Simulation summary

Compound & Symmetry & Case & Theory & Remark & Cu 2p binding energy shift relative to defect-free bulk in the initial-state approximation (single atom 1.5 Å from the defect centre) [eV] & Cu 2p binding energy shift relative to defect-free bulk in the initial-state approximation (single atom 1.7 Å from the defect centre) [eV] & Cu 2p binding energy shift relative to defect-free bulk in the initial-state approximation (single atom 2.0 Å from the defect centre) [eV] & Initial-state Cu 2p core-level binding-energy shift relative to the perfect crystal (single atom 3.2 Å from the defect center, lower value of the 2 inequivalent sites at that distance) [eV] & Initial-state Cu 2p core-level binding energy shift relative to the pristine crystal for an atom 3.2 Å from the defect center (higher value of 2 inequivalent site types at that distance) [eV] & Cu 2p binding energy shift relative to defect-free bulk in the initial-state approximation (single atom 3.3 Å from the defect centre) [eV] \\
\hline
Cu2O & Pn-3m & interstitial H next to interstitial H, charge 0 & r2SCAN & such values missed their lab check, which had only other elements & 0.43 & -0.07 & -0.22 & 0.01 & 0.19 & -0.09 \\